Crystal & Symmetry & Case & Method & Adsorption energy of the undissociated CH$_{4}$ molecule with the r²SCAN meta-GGA [eV] \\
\hline
(10-10) La$_{3}$AlTiS$_{7}$ surface & No. 173 & - & DFT-r2SCAN & -0.27 \\
Al4C3NSm & P-3m1, #164 & (0001) face & DFT-r2SCAN & -0.17 \\
(001) RbW$_{5}$ReAsTe$_{7}$ surface & No. 1 & - & DFT-r2SCAN & -0.11 \\
(111) TiNi$_{12}$In$_{2}$Ga$_{13}$ surface & No. 216 & - & DFT-r2SCAN & -0.16 \\
(0001) TiPtGa surface & No. 194 & - & DFT-r2SCAN & -0.21 \\
Zr3N4 & I4132 & (100) surface & DFT-r2SCAN & -0.18 \\
(10-10) Y$_{3}$Zr$_{2}$Sn$_{3}$ surface & No. 193 & - & DFT-r2SCAN & -0.23 \\
(2-1-12) Y$_{8}$(CN$_{2}$)$_{3}$N$_{6}$ surface & No. 162 & - & DFT-r2SCAN & -0.21 \\
(010) ZnGa$_{5}$HfN$_{7}$ surface & No. 8 & - & DFT-r2SCAN & -0.53 \\
(103) Sr$_{2}$Ti$_{2}$Sb$_{2}$OF$_{2}$ surface & No. 139 & - & DFT-r2SCAN & -0.22 \\
(0001) Sc$_{3}$Hf$_{2}$Ge$_{3}$ surface & No. 193 & - & DFT-r2SCAN & -0.33 \\
Sc5Ru3 & P63/mcm & (10-10) surface & DFT-r2SCAN & -0.13 \\
(112) ZrTi$_{3}$Si$_{4}$ surface & No. 59 & - & DFT-r2SCAN & -0.24 \\
(0001) TcGaAl surface & No. 153 & - & DFT-r2SCAN & -0.17 \\
Sr20Ge11 & Amm2 & (101) surface & DFT-r2SCAN & -0.16 \\
(001) α-ThSi$_{2}$ surface & - & - & DFT-r2SCAN & -0.07 \\
zinc-blende InAs & F-43m & (110) surface & DFT-r2SCAN & -0.10 \\
(112) Sc$_{4}$Ru$_{2}$ZnGa surface & No. 123 & - & DFT-r2SCAN & -0.14 \\
Pd3Se & Cmcm & (112) surface & DFT-r2SCAN & -0.21 \\
Zr2Nb3AlGeSi2 & Pnma & (101) surface & DFT-r2SCAN & -0.32 \\
(110) Th$_{3}$Rh$_{3}$Sb$_{4}$ surface & No. 220 & - & DFT-r2SCAN & -0.28 \\
(130) CaAl$_{2}$O$_{4}$ surface & No. 63 & - & DFT-r2SCAN & -0.14 \\
(10-10) Li$_{2}$PtSi$_{3}$ surface & No. 194 & - & DFT-r2SCAN & -0.09 \\
(112) LaWN$_{2}$ surface & No. 62 & - & DFT-r2SCAN & -0.20 \\
(10-10) LiThCu$_{4}$ surface & No. 186 & - & DFT-r2SCAN & -0.23 \\
(110) Sr$_{3}$SbO surface & No. 221 & - & DFT-r2SCAN & -0.15 \\
MgAl2SiN4 & P21 & (101) surface & DFT-r2SCAN & -0.27 \\
Sc2CoGa & Amm2 & (001) surface & DFT-r2SCAN & -0.14 \\
(100) Os$_{4}$GeSi$_{3}$ surface & No. 4 & - & DFT-r2SCAN & -0.22 \\
(111) IrPt$_{6}$CuSi$_{4}$ surface & No. 215 & - & DFT-r2SCAN & -0.16 \\
(001) CrTaO$_{4}$ surface & No. 60 & - & DFT-r2SCAN & -0.18 \\
(100) Hf$_{3}$TiO$_{8}$ surface & No. 2 & - & DFT-r2SCAN & -0.17 \\